DFT results

v2-sregTM gives a (11-20) slab of Pt3Ag (space group R-3m, No. 166) (6.9-Å-thick slab) a work function Φ of 4.7 eV.
r2SCAN meta-GGA gives a (001) slab of GaO (space group P4_12_12, No. 92) (6.7-Å-thick slab) a work function Φ of 5.7 eV.
r2SCAN meta-GGA predicts that the (100) surface of SrCuZnGe2 (space group P4/nmm) (6.4 Å film) has a work function Φ of 3.9 eV.
r2SCAN meta-GGA gives a (110) slab of TaPd5Zn4 (space group P4/mmm, No. 123) (4.0-Å-thick slab) a work function Φ of 4.5 eV.
r2SCAN+SOC gives a (001) slab of LaRhIn2 (space group Cmcm, No. 63) (11.9-Å-thick slab) a work function Φ of 4.0 eV.
optB88-vdW gives a (001) slab of Ca2W2N5 (space group C2/m, No. 12) (11.4-Å-thick slab) a work function Φ of 3.1 eV.
EV93 predicts that a (100) slab of W3Al8 (space group C2/m, No. 12) (13.4-Å-thick slab) has a work function Φ of 3.9 eV.
DFT (PBEsol) gives a (101) slab of PtAu4 (space group I4/m, No. 87) (3.4-Å-thick slab) a work function Φ of 5.3 eV.
HSE06 hybrid DFT gives the (110) surface of HfZr3Pd2 (space group P4mm) (9.3 Å film) a work function Φ of 3.7 eV.
r2SCAN meta-GGA gives a Si-for-B substitution (Si_{B}) in a sheet of BSe (1 in every 32 substituted) a work function Φ of 2.8 eV.
r2SCAN meta-GGA gives a (110) slab of CuGaGe (space group F-43m, No. 216) (4.1-Å-thick slab) a work function Φ of 4.5 eV.
HSE06 hybrid DFT predicts that a (11-20) slab of ZrNbRuC (space group P-6m2, No. 187) (6.2-Å-thick slab) has a work function Φ of 3.5 eV.
r2SCAN meta-GGA predicts that a (010) slab of Ca3YHf2As6 (space group C2/m, No. 12) (5.9-Å-thick slab) has a work function Φ of 4.5 eV.
DFT (PBEsol) predicts that a (010) slab of Ca2Ir2InSn3 (space group Cm, No. 8) (10.8-Å-thick slab) has a work function Φ of 4.1 eV.
HSE06 hybrid DFT gives a (001) film of MgRhZn (about 14 Å thick (on the ordered crystal's own axes), with In for the outermost Mg) (remark: doubtful) a work function Φ of 4.1 eV.
r2SCAN+D3(BJ) predicts that a (100) slab of CaPdAgSi2 (space group I-4m2, No. 119) (10.5-Å-thick slab) has a work function Φ of 4.1 eV.
DFT (PBEsol) gives the (010) surface of Ag2NiGaF8 (space group Cmmm) (11.1 Å film) (remark: doubtful) a work function Φ of 7.1 eV.
r2SCAN+D3(BJ) gives a (110) slab of Mg2ZrTi (space group P4mm, No. 99) (6.3-Å-thick slab) a work function Φ of 3.5 eV.
HSE06 hybrid DFT gives a (110) slab of Pt4AuCu (space group P4/mmm, No. 123) (5.9-Å-thick slab) a work function Φ of 5.3 eV.
HSE03 gives a (110) surface slab of InGaBi2 (approximately 13 Å thick, indexed in the unit cell of the ordered structure) a work function Φ of 4.1 eV.
r2SCAN+SOC gives the (101) surface of Nb2Si (space group I4/mcm) (5.9 Å film) a work function Φ of 3.8 eV.
HSE06 hybrid DFT gives the (010) surface of Ti3C2O (space group C2/m) (13.6 Å film) a work function Φ of 3.0 eV.
HSE06 hybrid DFT gives the (010) surface of La2AlSi (space group P21/m) (12.2 Å film) a work function Φ of 2.9 eV.
DFT (PBEsol) gives the (100) surface of CeCoGe (space group P4/nmm) (4.1 Å film) a work function Φ of 2.9 eV.
DFT-LDA predicts that a (110) slab of Ag9Cu (space group Pmmm, No. 47) (6.9-Å-thick slab) (remark: doubtful) has a work function Φ of 4.9 eV.
DFT-LDA predicts that a sheet of HfSnSe4 (remark: doubtful) has a work function Φ of 6.1 eV.
r2SCAN+SOC gives the (10-10) surface of NbIr3 (space group P63/mmc) (9.6 Å film) a work function Φ of 4.6 eV.
HISS predicts that a (100) slab of LaPtAlSi2 (space group I4mm, No. 107) (13.0-Å-thick slab) has a work function Φ of 4.0 eV.
DFT (PBEsol) predicts that a (001) slab of FeCo5Ga6 (space group Immm, No. 71) (6.0-Å-thick slab) has a work function Φ of 4.9 eV.
HSE12s gives the (110) surface of Ta5W4Al (space group P4/mmm) (6.9 Å film) a work function Φ of 5.0 eV.
DFT-LDA gives the (100) surface of NbRh5 (space group Cmmm) (3.8 Å film) a work function Φ of 4.8 eV.
HSE06 hybrid DFT predicts that a (110) slab of Cu2In2Sb (space group C2/m, No. 12) (10.5-Å-thick slab) has a work function Φ of 4.5 eV.